DFT results

Crystal & Space group & Case & Theory & Remark & Result \\
\hline
clean Ru(0001) surface & - & Cl atom (in Cl4W; bonded to W, and to Ru of the surface; one of 3 alike) of the adsorbed product of the step WCl5 → WCl4* + Cl*, surface concentration Γ = 0.99 nm⁻² & RPBE ΔSCF on r2SCAN+rVV10 geometries & its lab check passed, but had no case like this; the product may have lower forms & core-level Cl 2p3/2 binding energy (from the Fermi level, calibrated to one measured line) 198.91 eV \\
gas-phase reaction SiF2I2 → SiF2 + I2 & - & - & rev-vdW-DF2//PBE0-D3(BJ) & not checked against measurements & reaction enthalpy at 298 K 248.8 kJ/mol \\
reaction of [Cu(H$_2$O)$_6$]²⁺ with C$_7$H$_5$N$_2$⁻ in water to give [Cu(C$_7$H$_6$N$_2$)(OH)(H$_2$O)$_3$]⁺ and 2 H$_2$O & - & ligand, in any protonation state: benzimidazole & r2SCAN-D4/SMD//B3LYP-D4 with 12 explicit outer waters & the same calculation in ωB97M-V/SMD missed its lab check; the method's mean absolute error on like measurements is 1.9 log units & log10 of the binding constant at 25 °C 12.4 \\
amorphous SiO$_2$ with 4.1 OH/nm² & - & reaction O-H* + Ru(EtCp)2 → O-Ru(EtCp)* + EtCpH (Ru(EtCp)2 = bis(ethylcyclopentadienyl)ruthenium) at a full inhibitor layer of (3-aminopropyl)triethoxysilane (bound by APTES + H* → SiC7H18NO2* + C2H6O; 1.4 per nm²), 1.45 nm² surface unit cell & HSE06-D3(BJ)//r2SCAN+rVV10 & not checked against measurements; one patch of a glass that a learned potential made; the separated products may be too high; the slab has a lower form & reaction energy (from the separated reactants to the separated products) 1.80 eV \\
wurtzite GaN with Gd on 8.33% of the cation sites & - & (0001) film at -1% biaxial strain, one quasi-random Ga44Gd4N48 cell & PBEsol & not checked against measurements & longitudinal sound speed along c at open circuit 7.25 km/s \\
yttrium–gadolinium co-doped tetragonal Hf$_{0.5}$Zr$_{0.5}$O$_2$ (P42/nmc), on 6.25% and 6.25% of cation sites respectively, with 3.12% of O sites vacant as compensation & - & fully relaxed Hf$_{14}$Zr$_{14}$Y$_2$Gd$_2$O$_{62}$ supercell, one special quasi-random structure & r2SCAN & not checked against measurements; the tetragonal cell is distorted, and is tetragonal only on average; nearer to cubic than to tetragonal; 4f levels left out & calculated band gap (counting any defect levels) 4.46 eV \\
gas-phase reaction SiI3OCH(CH2N(CH3)2)(CH3) → CH3N(CH3)CH2CHCH2 + SiI3OH & - & - & ωB97M-V//PBE0-D3(BJ) & not checked against measurements & reaction enthalpy at 298 K 80.9 kJ/mol \\
clean Co(0001) surface & - & I atom (bonded to 3 Co of the surface; one of 2 alike) of reacted SiH2I2 (split into SiH (on Co), H (on Co) and 2 × I (on Co)), surface concentration Γ = 1.19 nm⁻² & r2SCAN+rVV10 & other products may be lower & shortest bond length I-Co (to the surface) 2.59 Å; longest bond length I-Co (to the surface) 2.72 Å; height above the adsorbate-free surface's top heavy atom 2.3 Å \\
a-InGaZnO$_4$ & - & O atom (neighbours Ga at 1.83 Å (which has 4 O), Zn at 1.87 Å (4 O), In at 2.18 Å (6 O)), defect-free, melt-quenched sample 2, broadened by 1 eV, energy scale aligned to the experimental peak of ZnO & r2SCAN with a full core hole & not checked against measurements; a learned potential made the glass & peak cross-section of the O K-edge absorption (1st of 4 peaks) 0.77 Mb; peak cross-section of the O K-edge absorption (2nd of 4 peaks) 1.04 Mb; peak cross-section of the O K-edge absorption (3rd of 4 peaks) 0.43 Mb; peak cross-section of the O K-edge absorption (4th of 4 peaks) 0.41 Mb \\
monoclinic HfO2 & P21/c & Se on O's site, on the O site with 3 Hf neighbours at a mean 2.08 Å, net spin 1 μB at charge +3 and 0 μB at charge +2 & DD-r2SCAN & it has rearranged away from the named sites; one charge is never the lowest (negative U); the host also self-traps holes; such barriers missed their lab check, and real ones can be far lower & classical capture barrier from the configuration-coordinate curves (hole capture at charge +2) 0.07 eV; Marcus capture barrier (hole capture at charge +2) 0.05 eV \\
clean C54 TiSi$_2$(001) surface & - & Cl atom (in ClMoO2; bonded to Mo, and to Ti of the surface) of reacted MoO2Cl2 (split into ClMoO2 (on Si and Ti) and Cl (on Ti)), surface concentration Γ = 0.64 nm⁻² & RPBE ΔSCF on r2SCAN+rVV10 geometries & not checked against measurements; the thin slab distorts; the surface is metastable, as it has a lower form; other products may be lower & core-level Cl 2p3/2 binding-energy shift (relative to Cl bonded to Mo in gaseous MoO2Cl2, after adding the adsorbate-free surface's work function) -3.61 eV \\
amorphous multicomponent oxide with In, Ga and Zn cations in a mole ratio of 1:3:6 & - & O atom (neighbours Zn at 1.95 Å (which has 4 O), Zn at 1.97 Å (4 O), In at 2.03 Å (6 O)), defect-free, melt-quenched sample 4, broadened by 1 eV, energy scale aligned to the experimental peak of ZnO & r2SCAN with a full core hole & such values missed their lab check; a learned potential made the glass & onset of the O K-edge absorption (where the cross-section reaches 0.25 Mb) 531.06 eV; centroid of the O K-edge absorption (over 528 to 548 eV) 538.88 eV; peak energy of the O K-edge absorption (1st of 4 peaks) 534.3 eV; peak energy of the O K-edge absorption (2nd of 4 peaks) 538.6 eV; peak energy of the O K-edge absorption (3rd of 4 peaks) 541.1 eV; peak energy of the O K-edge absorption (4th of 4 peaks) 547.3 eV \\
carbon & Fd-3m, No. 227 & [110] tensile deformation with full transverse and shear relaxation & r2SCAN & - & strain energy (at 1% tensile strain) 2.0 meV/atom; strain energy (at 2.5% tensile strain) 12.3 meV/atom; strain energy (at 5% tensile strain) 46.6 meV/atom; strain energy (at 7.5% tensile strain) 99.3 meV/atom; strain energy (at 10% tensile strain) 166.8 meV/atom; strain energy (at 12.5% tensile strain) 246.3 meV/atom \\
Nb at the Σ5 symmetric tilt grain boundary with [001] tilt axis and (210) GB plane in bcc Mo & - & one segregated atom for every 0.89 nm² of boundary & PBEsol & the same calculation in r2SCAN missed its lab check & segregation energy from a substitutional site in bulk Mo (negative if bound) (most stable site) -0.20 eV \\
bare CoSi$_2$(111) slab whose topmost trilayer is Si–Co–Si & - & F atom (bonded to Ti; F-Ti 1.77 Å) of intact adsorbed TiF4, surface concentration Γ = 0.91 nm⁻² & PBEsol ΔSCF on r2SCAN+rVV10 geometries & its lab check passed, but had no case like this & core-level F 1s binding energy (from the Fermi level, calibrated to one measured line) 684.07 eV \\
the transition state of the gas-phase protolysis MoH2Cp2 + HCOOH → MoH2(HCOO)Cp + CpH & - & triplet path & ωB97X-D3(BJ) & - & magnitude of the imaginary frequency 1446 cm-1; total Hirshfeld charge on the first reactant's atoms 0.07 e; net spin population on the first reactant's atoms 1.89 \\